DFT results

Formula  Space group  Theory  Volume-normalised absorption cross-section of a small spherical particle in water over 400–700 nm [μm²/μm³]  Volume-normalised absorption cross-section of a small spherical particle in water over 700–1350 nm [μm²/μm³]
Ba2Au6Sn3  P-62m  r²SCAN  22  6.6
Ni4GeP  Pnma  r²SCAN  17  4.0
monoclinic intermetallic La<sub>8</sub>Ag<sub>2</sub>Sn  C2/m, No. 12  r²SCAN  20  3.9
orthorhombic Y<sub>2</sub>SbSe  Pmmn, No. 59  r2SCAN+rVV10  12  19
monoclinic Sc<sub>2</sub>MoC<sub>2</sub> (scandium molybdenum carbide)  C2/c, No. 15  r²SCAN  16  8.0
cubic Ca<sub>6</sub>In<sub>2</sub>ON  Fm-3m, No. 225  r²SCAN  11  24
Mg8Ir2Sn  Immm  r²SCAN  17  5.2
Pd7AgTe2  I4/mmm  r²SCAN  19  5.3